Computed values

Task: estimate the r²SCAN result for ZrTiTa2Co2 (Cmme, No. 67) (SL with (m, n) = (2, 2)).
Answer: mean distance from Ti to its 15 nearest neighbours 2.959 Å